DFT results

When orthorhombic N<sub>3</sub>OTi<sub>8</sub> (Cmmm) is calculated with r²SCAN, the V/N is 12.2 A^3/atom.
When Hf3PbN (Cmcm, no. 63) is calculated with r2SCAN, intrinsic part, bands filled at 300 K, the r2SCAN spin Hall conductivity with spin polarization parallel to the spin current is 169 ħ/e S/cm and the σ<sub>SH</sub> (r2SCAN) is -661 ħ/e S/cm.
We ran r²SCAN on V2ZnC (P63/mmc) and found that its shear modulus is 110 GPa and its Young's modulus E is 273 GPa.
When GdPb (P4/mmm) is calculated with r²SCAN, the ΔH<sub>f</sub> is -0.64 eV per atom.
We ran r2SCAN, from the Fermi surface on tetragonal N<sub>4</sub>ScTi<sub>4</sub> (I4/m) and found that its average Drude plasma frequency is 3.73 eV.
When CdIn2GeN4 (I-42m) is calculated with r²SCAN, the κ<sub>lat</sub> along the a axis at 300 K from the phonon Boltzmann equation in r2SCAN is 37.29 W/(m·K), the component of the lattice thermal conductivity tensor along b at 300 K (DFT-r2SCAN, BTE) is 37.29 W/(m·K), the lattice thermal conductivity along the c axis at 300 K (BTE, r2SCAN) is 33.22 W/(m·K), the r2SCAN BTE mean free path Λ<sub>50</sub> at 50% thermal conductivity accumulation at 300 K is 248.4 nm, the direction-averaged phonon thermal conductivity of the isotopically pure crystal at 300 K from the Boltzmann transport equation with r2SCAN is 37.86 W/(m·K) and the four-phonon contribution to the total scattering rate of heat-carrying phonons at 300 K (BTE, r2SCAN) is 5.4 %.
We ran r2SCAN, of the electrons alone, at long wavelengths on Ruddlesden–Popper O<sub>7</sub>Sr<sub>3</sub>Ti<sub>2</sub> and found that its birefringence Δn is 0.044 and its refraction index is 2.214.
We ran Boltzmann equation in the hybrid HSE06, with Zn's mass set to 24.3 on orthorhombic Mg<sub>2</sub>O<sub>3</sub>Zn (Immm) (temperature: 300, mass of: Zn, mass: 24.3) and found that its direction-averaged lattice thermal conductivity κ<sub>lat</sub> at 300 K from the HSE06 phonon BTE with one element's atomic mass altered is 28.80 W/(m·K), its maximum directional κ<sub>lat</sub> at T = 300 K from the phonon BTE with HSE06 force constants and an artificial mass for one element is 31.35 W/(m·K), its lattice thermal conductivity along the least conductive direction at 300 K (BTE, HSE06, atomic mass of one element changed) is 26.77 W/(m·K), its lattice thermal conductivity anisotropy ratio κ<sub>max</sub>/κ<sub>min</sub> at 300 K (BTE, HSE06, one element's mass changed) is 1.17, its directionally averaged lattice thermal conductivity of the isotopically pure crystal at 300 K from the Boltzmann transport equation using HSE06, with an altered atomic mass for one element is 30.05 W/(m·K) and its HSE06-BTE average phonon linewidth normalized by frequency at 300 K with mass substitution on one element is 1.34 %.
We ran HSE on trigonal Mo<sub>2</sub>O<sub>8</sub>RbSc (P-3m1) and found that its computed E<sub>gap</sub> is 5.20 eV.
When BaRuO4 (I41/a) is calculated with r²SCAN, the net magnetization is 0.00 μB/atom.
When tetragonal Co<sub>2</sub>Ga<sub>4</sub>Tc (P4/mmm) is calculated with r2SCAN+DMFT at 600 K with a fixed double counting, paramagnetic, with an assumed rate for phonons (remark: with mostly assumed scattering), the ρ(T = 600 K) calculated within DMFT is 44 μΩ-cm and the thermoelectric power calculated within DMFT at 600 K is -34.5 uV/K.
We ran r²SCAN on trigonal GaPd<sub>3</sub>Sc<sub>2</sub> (P-3m1) and found that its volumetric mass density is 7.99 g cm⁻³, its ΔE vs. competing phases is 24 meV/atom, its cohesive energy per atom is 4.74 eV per atom and its total DOS at the Fermi energy is 0.54 per eV per atom.